Computed values

diamond(100)-2×1 with two F per surface dimer, one on each atom, etch step (*C)2(*CF)CF + H(g) → (*C)(*CF)CHF + *C• (H• breaking the C-C back bond), 1.01 nm² cell; r2SCAN+rVV10; length of the new C-H bond in the product: 1.08 Å